Computed values

When La₃Pd₄Ga₂ in C2/m is calculated with DFT (r2SCAN), the bulk modulus B0 is 82 GPa.
We ran DFT (r2SCAN) on Ba4Ca3 in I4/mmm and found that its unscreened plasma frequency is 1.49 eV, its Fermi velocity vF (rms) is 2.47 ×10⁵ m/s, its resistivity–mean free path product (ρλ) is 61.9 ×10⁻¹⁶ Ω m², its minimum unscreened plasma frequency is 1.39 eV, its highest plasma frequency ωp in any direction is 1.66 eV and its resistivity scaling figure of merit ρλ for the best axis is 54.8 ×10⁻¹⁶ Ω m².
We ran DFT (r2SCAN) on La₃Cu₄P₄F₂ in I4/mmm and found that its volume is 17 Å³/atom.
When Y₄InTe₃ in Cmmm is calculated with r²SCAN+rVV10, the Y 4d PDOS at EF (states/eV/Y atom) is 0.59, the In 5s PDOS at EF (states/eV/In atom) is 0.003, the In 5p PDOS at EF (states/eV/In atom) is 0.39, the Te 5s PDOS at EF (states/eV/Te atom) is 0.004 and the Te 5p PDOS at EF (states/eV/Te atom) is 0.071.
When Li₂B₂S₇ in C2/c is calculated with DFT (r2SCAN), the computed direct band gap is 2.60 eV.
We ran r²SCAN+rVV10 on InAl₄Te₇ in Pmn2₁ and found that its bulk modulus divided by modulus of rigidity is 1.58, its longitudinal sound velocity is 2.82 km/s, its transverse acoustic velocity is 1.65 km/s, its Debye-averaged speed of sound is 1.83 km/s, its Debye temperature (ΘD) is 168 K and its minimum phonon thermal conductivity is 0.32 W m⁻¹ K⁻¹.
When Zr₂PdAs₂ in P6₃/mmc is calculated with DFT (r2SCAN), the shear modulus is 52.8 GPa, the elastic modulus (E) is 141 GPa, the Poisson's ratio is 0.33, the D_calc is 7.71 g/cm³, the incompressibility K is 135 GPa and the Ranganathan–Ostoja-Starzewski anisotropy index is 0.51.
We ran DFT (r2SCAN) on Cr₆RuIr₅ in Immm and found that its total DOS at the Fermi energy calculated with SOC is 1.26 per eV per atom and its cohesive energy with SOC is 5.08 eV per atom.
We ran r²SCAN shifted to the HSE06 gap on Cs2Rb2V2O7 in C2/m and found that its principal refractive index at 589 nm (axis inclined 37° to c) is 1.74, its refractive index for 589 nm light polarised parallel to the b-axis is 1.83 and its RI at 589 nm (vibration direction 24° from a) is 1.84.
When C₁₁H₁₁NOS₂ in P1̄ is calculated with r²SCAN+rVV10 shifted to the HSE06 gap, the principal refractive index at 589 nm (axis inclined 35° to c) is 1.62, the n (λ = 589 nm, E at 40° to b) is 2.00 and the RI at 589 nm (vibration direction 34° from a) is 2.53.
We ran DFT (r2SCAN) on WNiRh in Imm2 and found that its unscreened plasma energy of the conduction electrons is 5.67 eV, its minimum unscreened plasma energy over polarizations is 3.82 eV, its solar absorptance αs (opaque) is 37 %, its fraction of daylight transmitted by a 10-nm-thick film is 12 %, its width of the hyperbolic frequency range is 0.00 eV and its mean interband ε″ (800–2500 nm) is 36.
We ran DFT (r2SCAN) on La₃Y₂ in R3̄m and found that its width of the hyperbolic frequency range is 0.00 eV and its mean interband ε″ (800–2500 nm) is 38.
When Ba₂BN₂Br in R3̄m is calculated with r²SCAN+rVV10, the conduction-band effective mass parallel to the ab plane is 0.41 m_0 and the electron effective mass along c is 0.43 m_0.
When CaSc₂Pd₉ in P4/mmm is calculated with DFT (r2SCAN), the formation energy is -0.8 eV per atom.
When Rb2KAlP2 in Ibam is calculated with r²SCAN+rVV10, the magnitude of e²qQ/h at the K site is 6.77 MHz, the highest ν_NQR(K) is 3.42 MHz, the principal component of the electric field gradient at the aluminum site is -0.32 ×10²¹ V/m², the (Vxx − Vyy)/Vzz at the Al site is 0.66, the magnitude of e²qQ/h at the Al site is 1.14 MHz and the highest ν_NQR(Al) is 0.319 MHz.
When Tl₄TiSe₄ in P2₁/c is calculated with hybrid DFT (HSE06), the computed Eg is 2.6 eV.
We ran DFT (r2SCAN) on Mg₂Pd₄AuSb in R3̄m and found that its interband contribution to ε2 at 3 eV is 9.0 and its interband contribution to ε2 at 5 eV is 5.5.
When Fe₅Si₃ in Im3̄m is calculated with DFT (r2SCAN), the occupation n_3d per Fe atom is 7.1, the normalized first moment of the occupied Fe 3d projected density of states about EF is -2.46 eV, the occupation n_3p per Si atom is 2.9 and the normalized first moment of the occupied Si 3p projected density of states about EF is -5.46 eV.
When TiMoRh6 in P4/mmm is calculated with DFT (r2SCAN), the product of resistivity and electron mean free path along the least favourable axis is 10.2 ×10⁻¹⁶ Ω m².
We ran DFT (r2SCAN) on CoPd2Pt in P4/mmm and found that its unscreened plasma frequency is 6.62 eV, its Fermi velocity vF (rms) is 5.18 ×10⁵ m/s, its resistivity–mean free path product (ρλ) is 6.77 ×10⁻¹⁶ Ω m², its minimum unscreened plasma frequency is 5.38 eV, its highest plasma frequency ωp in any direction is 7.16 eV and its resistivity scaling figure of merit ρλ for the best axis is 5.81 ×10⁻¹⁶ Ω m².
We ran r²SCAN+rVV10 on WO(Se₂O₅)(SeO₃) in Cc and found that its E_hull is 62 meV/atom, its cohesive energy is 4.42 eV per atom, its D_calc is 5.03 g/cm³ and its DFT+SOC formation energy is -1.170 eV per atom.
We ran r²SCAN+rVV10 on KLiTcBr6 in P-31c and found that its mean K Bader volume is 21.9 Å3, its mean Li Bader volume is 3.8 Å3, its mean Tc Bader volume is 13.9 Å3 and its mean Br Bader volume is 38.6 Å3.
When MoTe₂ (molybdenum ditelluride) in P6̄m2 is calculated with r²SCAN+rVV10, the occupation n_4d per Mo atom is 5.4, the molybdenum 4d band centre (filled states only, valence band top at zero) is -2.27 eV, the occupation n_5s per Te atom is 1.8, the tellurium 5s band centre (filled states only, valence band top at zero) is -11.30 eV, the occupation n_5p per Te atom is 4.1 and the tellurium 5p band centre (filled states only, valence band top at zero) is -3.03 eV.
We ran DFT (r2SCAN) on Ag₈Zn₄Ga in C2/m and found that its interband contribution to ε2 at 3 eV is 6.3 and its interband contribution to ε2 at 5 eV is 3.4.
We ran r²SCAN+rVV10 on Rb₃Pb₂US₆ in C2/m and found that its occupation n_4p per Rb atom is 6.0, its rubidium 4p band centre (filled states only, valence band top at zero) is -10.60 eV, its occupation n_6s per Pb atom is 1.9, its lead 6s band centre (filled states only, valence band top at zero) is -6.45 eV, its occupation n_6p per Pb atom is 1.5 and its occupation n_6d per U atom is 2.6.
When Co₂RhGa₃ in P4/mmm is calculated with DFT (r2SCAN), the magnetization M is 0.0 μ_B/atom.
We ran DFT (r2SCAN) on MgIr2Al in Fm-3m and found that its interband contribution to ε2 at 0.5 eV is 20, its interband contribution to ε2 at 0.75 eV is 5.8, its interband contribution to ε2 at 1 eV is 2.7, its interband contribution to ε2 at 1.25 eV is 2.3, its interband contribution to ε2 at 1.5 eV is 3.4 and its interband contribution to ε2 at 2 eV is 11.
We ran DFT (r2SCAN) on Ti₄FeZn in P4/mmm and found that its shortest Ti–Fe distance is 2.56 Å and its shortest Ti–Zn distance is 2.76 Å.
When LiMnP in P4/nmm is calculated with DFT (r2SCAN), the magnetization M is 0.0 μ_B/atom.
When Sc5Fe2Au in I4/mcm is calculated with DFT (r2SCAN), the occupation n_3d per Sc atom is 1.9, the normalized first moment of the occupied Sc 3d projected density of states about EF is -1.54 eV, the occupation n_3d per Fe atom is 6.9, the normalized first moment of the occupied Fe 3d projected density of states about EF is -2.35 eV, the occupation n_5d per Au atom is 9.5 and the normalized first moment of the occupied Au 5d projected density of states about EF is -5.26 eV.
We ran r²SCAN+rVV10 on C₇H₇BO₃ in Cc and found that its principal component of the electric field gradient at the boron site is 3.08 ×10²¹ V/m², its (Vxx − Vyy)/Vzz at the B site is 0.31, its magnitude of e²qQ/h at the B site is 3.02 MHz and its highest ν_NQR(B) is 1.53 MHz.
We ran r²SCAN+U on BiCoVO₅ in P1̄ and found that its electron effective mass along an axis tilted 8 degrees from [101] is 3.1 m_0, its electron effective mass along an axis tilted 20 degrees from [111̄] is 5.7 m_0 and its electron effective mass along an axis tilted 22 degrees from [011] is 13 m_0.